hydroxylated bixbyite In2O3 (111) bearing 3.4 bridging OH/nm², reaction O-InMe2* + N2O → O-InMe(OMe)* + N2 (oxidant's insertion; following O-H* + InMe3 → O-InMe2* + CH4; the grafted In is bonded to one O and one OH of the surface), 1.78 nm² supercell
functional: r2SCAN+rVV10
remark: not checked against measurements
activation energy E_a measured from the adsorbed state: 2.12 eV
E(TS) − E(separated reactants): 1.70 eV
back-reaction barrier from the surface-bound products: 4.44 eV
overall barrier E_b (biggest climb from any state to a downstream state, up to and including desorption): 2.12 eV

HfZrO4 (HZO) (Pc, No. 7), F(O)–Ga(Hf) pair, polar orthorhombic phase, Hf and Zr in alternate (001) planes, charge +1, spin 1/2, on the O site with 2 Hf and 1 Zr at a mean 2.11 Å, about C1 symmetry, nucleus: Zr with 7 O at 2.02 to 2.37 Å, 2.37 Å from the atom with the most spin
functional: DD-PBE0 on HSE06 geometries
remark: a lower, rearranged state exists; the isotropic part is numerically unsure by about 3 MHz; the isotropic part lacks core polarization
a_iso(⁹¹Zr): 7.92 MHz

monoclinic zirconia (P2_1/c, No. 14), substitutional vanadium on the Zr site, charge +2, spin 1/2, about C1 symmetry, nucleus: Zr with 7 O at 2.01 to 2.32 Å, 2.15 Å from the atom with the most spin
functional: DD-PBE0 on HSE06 geometries
remark: hardly checked against measurements for such a metal; a lower, rearranged state exists; the isotropic part lacks core polarization
axial hyperfine parameter b of ⁹¹Zr (defined by A∥ = a + 2b): 0.47 MHz

α-quartz SiO2(10-10), vicinal silanol density 7.6 nm⁻², band of the antisymmetric Si-C stretch of CH3 bonded to Si (mixed with the rock of CH3 bonded to Si; one mode per cell) at the reacting site after the step O-H* + SiMe3(NMe2) → O-SiMe3* + HNMe2, cell area 1.3 nm²
functional: HSE06-D3(BJ)
remark: not checked against measurements; the product may have lower forms; less sure, as it couples to atoms that were held
infrared band strength per cell for out-of-plane polarisation: 0.1 km/mol

monoclinic hafnium oxide, Si(Hf)–Y(Hf) pair, defect charge 0, electron spin 1/2, point symmetry ~C1
functional: r2SCAN on HSE06 geometries
remark: a lower, rearranged state exists
sum of Hf atomic spin populations: -0.02 electrons
sum of O atomic spin populations: 1.02 electrons
sum of Si atomic spin populations: -0.01 electrons
sum of Y atomic spin populations: 0.00 electrons

solid Ir(C12H15Si)(cod) (C12H15Si has SMILES C[Si](C)(C)[c-]1ccc2ccccc21), molecular crystal, space group Pbca, 8 formula units per primitive cell, hypothetical packing copied from the Co analogue
functional: PBE0-D4//rev-vdW-DF2
remark: the same calculation in rev-vdW-DF2 missed its lab check on differences between like compounds
sublimation energy excluding zero-point and thermal contributions: 116.5 kJ mol⁻¹
heat of sublimation at 298 K (approximated as static energy − 2RT): 111.5 kJ mol⁻¹
D4 term of the sublimation energy excluding zero-point and thermal effects: 137.2 kJ mol⁻¹

RuOF4 + Zn(C2H5)2 → RuO(C2H5)F3 + Zn(C2H5)F (gas-phase ligand exchange)
functional: ωB97X-D3(BJ)
Ru-C distance (new bond, first product): 2.04 angstrom
Mayer bond order (MBO) of the newly formed Ru–C bond in the first product: 0.95
Hirshfeld charge of Ru in the first product: 0.87 e
new Zn–F bond length in the second product: 1.76 angstrom
MBO(Zn–F) for the new bond in the second product: 0.79
q(Zn) (Hirshfeld, second product): 0.56 e

amorphous InGaZnO_x (In/Ga/Zn molar ratio 10/1/1), Ga atom (bonded to 4 O; 3.36 Å from the defect) at interstitial H (charge +1; as a hydroxyl; nearest metals In at 2.8 Å, Zn at 2.8 Å, In at 2.9 Å, Ga at 3.4 Å and In at 3.7 Å)
functional: HSE06 on r2SCAN geometries
remark: such values missed their lab check; a learned potential made the glass; includes a lasting rearrangement of the glass
gallium-71 quadrupolar coupling C_Q: 27.1 MHz

cation-codoped polar orthorhombic HfO2 containing Ba (6.25% of cation sites) and W (6.25% of cation sites), fully relaxed, single Hf28Ba2W2O64 SQS
functional: r2SCAN+rVV10
mean Z* of Ba: 2.92 e
mean Z* of Hf: 5.25 e
mean Z* of W: 6.59 e
mean Z* of O: -2.59 e

hexagonal TaN (tantalum nitride) (P-6m2, No. 187), bound S–vacancy pair, with the vacancy on the N site,, S neighboring 6 Ta and 8 N, vacancy creation included, reference states: S2(g) for added S, elemental nitrogen for removed N
functional: RPBE on rescaled r2SCAN geometries
remark: not checked against measurements
energy of solution ΔE_sol (ZPE not included): 1.99 eV
ZPE-corrected solution energy (ZPE from r2SCAN): 2.06 eV

freestanding Hf0.5Zr0.5O2 membrane with (-111) faces and 6 cation layers, derived from the monoclinic P21/c polymorph, Hf and Zr on alternating cation planes, unpassivated surfaces, 2 Ga_Hf and 1 V_O per 44 Å² supercell, dopants in the first (outermost) cation layer
functional: r2SCAN+rVV10
remark: not checked against measurements; the k-mesh can miss a band edge
ionization energy of the surface near the dopants: 6.99 eV
ionisation energy of the far face: 6.84 eV
depth of the conduction band minimum below the vacuum level of the face near the dopants: 3.09 eV
far-side electron affinity: 2.93 eV
calculated energy gap (counting any surface states): 3.9 eV

gas-phase oxidative addition of N2H4 to Ru(tmm)(CO)2 to give Ru(NH2)2(tmm)(CO)2, tmm: trimethylenemethane
functional: PW6B95-D3(BJ)//ωB97X-D3(BJ)
remark: the same calculation in ωB97M-V missed its lab check on transition metals' reaction enthalpies; a species has a lower, rearranged form; the path may end in a higher isomer of the product
Δ_rH(298 K): 48.4 kJ mol⁻¹

[Ru(C2H3N3)2(OH)(H2O)3]²⁺ complex in water, octahedral, doublet, ligand bound by 2 ring N, protonated at ring N ×2; ligand, in any protonation state: 1,2,4-triazole
functional: ωB97M-V/SMD//B3LYP-D4 with 12 explicit outer waters
combined IAO charge of all outer-sphere H2O molecules: 0.37 e

cyclo[CH(SiH3)CHCHCHCH]* -> (C5H5)* + SiH3* on Si-terminated ZrSi2(021), cell axes c < a < b
functional: harmonic transition-state theory on optB88-vdW//rev-vdW-DF2
remark: the same calculation in rev-vdW-DF2 missed its lab check on barriers
log10 of the forward rate constant in s⁻¹ at 200 °C: 3.0
log10 of the forward rate constant in s⁻¹ at 300 °C: 4.7
log10 of the forward rate constant in s⁻¹ at 400 °C: 5.9
base-10 logarithm of the per-site reverse rate constant in s⁻¹ at 300 °C and unit coverages: -2.0
log10 γ at 300 °C, γ = reaction probability per gas-surface collision: -2.0

bond scission of adsorbed CH2C(OH)CHCO that gives CH2C(O)CHCO* and H* on rhodium (100)
functional: optB88-vdW//rev-vdW-DF2
remark: the same calculation in rev-vdW-DF2 missed its lab check
activation energy from the adsorbed reactant: 0.48 eV
TS energy vs. gas-phase reactant: -2.88 eV

Si-doped InSb (F-43m, 2.3×10²⁰ cm⁻³, 1.56% of Sb sites substituted), periodically repeated neutral impurity, at the pure host's r2SCAN+rVV10 lattice constants, SOC not included
functional: DFT-r2SCAN
remark: not checked against measurements
doped-to-undoped band velocity ratio at the Fermi surface, corrected for supercell band folding: 0.99
spectral weight of the unfolded band at the Fermi surface: 99 %
Si character of the band at the Fermi surface: 0.9 %
host band weight on the substitution site before doping (at the Fermi surface): 1.2 %